First-principles data

crystal	space group	case	functional	result
Al1 O1 Sb1 Zn1	P4/nmm	-	HSE06	calculated band gap Eg 0.0 eV
Au1 Ba2 Co1 N2	Pmmm	-	PBEsol+DMFT	largest lasting magnetic moment of any d shell in the paramagnetic regime 1.642 Bohr magnetons; max. d-shell μ_inst 1.937 Bohr magnetons
Al1 B5 N4 P2	R3	-0.5% (0001) biaxial strain	AM05	directionally averaged hole effective mass (harmonic mean) 0.813 m₀
Sc4InGaN2	P-6m2	-	PBEsol+SOC	average DOS within approximately ±0.2 eV of the Fermi level 0.525 states/eV per atom
Cl6 Cs1 V1	C2/m	-	SevenNet-0 (machine-learned potential)	Debye temperature from elastic constants 96.15 K
BaYBi	I4/mmm	-	PBEsol	volume 36 Å^3/atom
As2 La2 Pd1	P6₃/mmc	at 0.5 GPa	WC	volume 25 Å^3/atom
Mn1 Pt2 Zr1	P4/mmm	-	PBEsol	Voigt-Reuss-Hill Poisson ratio ν_VRH 0.295; longitudinal wave velocity of the polycrystalline aggregate 4.872 km s⁻¹; transverse elastic wave velocity in the polycrystal 2.627 km s⁻¹; Debye temperature from elastic constants 350.3 K
As2 Bi3 La6 Sb1	C2/m	+1% (010) biaxial strain	PBEsol	average DOS within approximately ±0.4 eV of the Fermi level 0.241 states/eV per atom; ΔE vs. the undeformed cell 2.106 meV atom⁻¹; ⟨σ∥⟩ (tension positive) 1.038 GPa
AgCuCoSn	Pmmm	-	rVV10	average DOS within approximately ±0.2 eV of the Fermi level 0.729 states/eV per atom; average Fermi velocity 3.421 10⁵ m/s
ScMnFe2C	P4/mmm	-	PBEsol	ΔEf -0.2 eV per atom
Ge4 Ni1 Ru1 Y2	Amm2	-	r2SCAN	bulk modulus K 110 GPa